When ordered Ga<sub>0.25</sub>Al<sub>0.75</sub>Sb(100) (#215) (outermost layer a half-occupied layer of GaAl, subsurface 2 Sb, from the bulk band edges) is calculated with r²SCAN+rVV10, the electron affinity (EA) is 4.07 eV.
We ran HSE06 on the (11-1) surface of SrGeS3 (C2/m) (ending in S over S and GeS, from the bulk band edges) and found that its electron affinity (EA) is 3.51 eV.
When Ba<sub>3</sub>Sc<sub>4</sub>O<sub>9</sub>(01-12) (#148) (outermost layer O, subsurface Ba, from the bulk band edges) is calculated with HSE06, the electron affinity (EA) is 0.02 eV.
When the (101) surface of RuSi4P4 (P1) (ending in P over P and Si, from the bulk band edges) is calculated with HSE06, the electron affinity (EA) is 3.66 eV.
We ran HSE06 on GaCrSnO<sub>6</sub>(100) (#102) (outermost layer 3 O, subsurface GaCrSn, from the bulk band edges) and found that its electron affinity (EA) is 6.93 eV.
We ran r²SCAN+rVV10 on cubic barium chloride(110) (outermost layer a half-occupied layer of BaCl<sub>2</sub>, subsurface BaCl<sub>2</sub>, from the bulk band edges) and found that its electron affinity (EA) is 0.99 eV.
When the (011) surface of Li3NbO4 (P2/c) (ending in Li2O over O, from the bulk band edges) is calculated with r²SCAN, the electron affinity (EA) is 2.21 eV.
We ran HSE06 on Ag<sub>2</sub>GaAlSe<sub>4</sub>(101) (#82) (outermost layer Se, subsurface Al, from the bulk band edges) and found that its electron affinity (EA) is 4.40 eV.
When the (201) surface plane of Bi<sub>2</sub>MgO<sub>6</sub> (magnesium bismuthate) (#136) (outermost layer O, subsurface Bi, O, O and Mg, from the bulk band edges) is calculated with HSE06, the electron affinity (EA) is 6.37 eV.
We ran HSE06 on the (01-12) surface plane of MgS (magnesium sulphide) (#160) (outermost layer a half-occupied layer of Mg, subsurface S, Mg and S, from the bulk band edges) and found that its electron affinity (EA) is 2.71 eV.
We ran r²SCAN+rVV10 on C<sub>10</sub>H<sub>12</sub>CdN<sub>4</sub>O<sub>4</sub>(01-1) (#2) (outermost layer H, subsurface N, H, H, CNH (out of CONH), C, H, 2 C (out of C<sub>3</sub>O), 2 H, C<sub>3</sub>O, CON (out of CONH), H and N, from the bulk band edges) and found that its electron affinity (EA) is 1.29 eV.
We ran r²SCAN+U on CaLaFeSbO<sub>6</sub>(100) (#1) (outermost layer O, subsurface O, O and CaLaFeSb, from the bulk band edges) and found that its electron affinity (EA) is 2.34 eV.